Computed values

With scalar-relativistic r2SCAN, we obtain for a single gas-phase pair of neutral He and O atoms (lowest electronic state found, unrestricted calculation) an expectation value of S² (1.2 Å apart) of 0.00, an expectation value of S² (1.3 Å apart) of 2.01, an expectation value of S² (1.4 Å apart) of 2.01, an expectation value of S² (1.5 Å apart) of 2.01, an expectation value of S² (1.6 Å apart) of 2.01 and an expectation value of S² (1.8 Å apart) of 2.01. With r2SCAN+rVV10 + harmonic transition-state theory on rescaled r2SCAN geometries and vibrations, we obtain for H interstitial migration in Os in P63/mmc, hexagonal (tunneling neglected, along the fastest direction [001], p(H2) = 1 bar, assuming a dilute solution and no compound formation) (remark: the same calculation in r2SCAN missed its lab check on activation energies) a log10 of the permeability in atoms/(m s) (100 °C) of 0.2, a log10 of the permeability in atoms/(m s) (400 °C) of 8.7 and a log10 of the permeability in atoms/(m s) (800 °C) of 12.6. With HSE06, we obtain for Y_{Al}-Vac_{Al} in wurtzite AlN (net magnetization 2 μB (q = +1), 3 μB (q = 0), metastable geometry for q = +1) (remark: the same atoms are lower as another defect; may be a broken-symmetry spin state; the spin is unsure; such barriers missed their lab check, and real ones can be far lower) a Marcus capture barrier (hole capture at charge 0) of 0.01 eV. Calculations on the reaction O-[C3H9Si]* + Ru(EtCp)2 → O-Ru(EtCp)* + [C3H9Si]EtCp (Ru(EtCp)2 = bis(ethylcyclopentadienyl)ruthenium) at a full inhibitor layer of hexamethyldisilazane (bound by SiMe3(NHSiMe3) + H* → SiC3H9* + SiC3H11N; 0.7 per nm²) on methyl-terminated amorphous SiO2 with residual OH (2.8 Si-CH3 and 1.4 OH per nm²), a model of SiOCH (1.45 nm² periodic slab, gas held at 10 Pa) with transition-state theory on optB88-vdW//r2SCAN+rVV10 (remark: not checked against measurements; from a constrained structure, not a true saddle; one patch of a glass that a learned potential made; the final products' energy is unknown; the slab may have a lower form; with estimated vibrations) yield a log10 of the net rate per site in s⁻¹, ignoring competing reactions (150 °C) of -40.7, a log10 of the net rate per site in s⁻¹, ignoring competing reactions (250 °C) of -33.1 and a log10 of the net rate per site in s⁻¹, ignoring competing reactions (350 °C) of -28.0.